compound; space group; theory; result
Mn6CN2; P-31m; WC; "DOS within ~0.4 eV of E_F 0.751 states/eV per atom; spin polarisation in the vicinity of the Fermi level 13.32 %; maximum site-projected spin moment 2.139 μB"
Ga4As2PBi; P-42m; PET-OMat-S+D3(BJ) (machine-learned potential); average volume per atom 24 Å^3/atom